PBEsol ΔSCF on r²SCAN+rVV10 geometries run on clean Au(111), surface Au atom (bonded to 9 Au, and to Si of the adsorbate; 0.1 Å above the adsorbate-free surface's top heavy atom) beside the adsorbed product of the step SiH4 → SiH3* + H*, adsorbate coverage of 0.86 per nm² (remark: its lab check passed, but had no case like this; the real surface's full reconstruction is left out; the product may have lower forms) finished: binding energy of the Au 4f7/2 photoemission line (zero at the Fermi level, calibrated using one measured line) = 84.22 eV, Au 4f7/2 binding energy shift relative to the substrate peak = 0.28 eV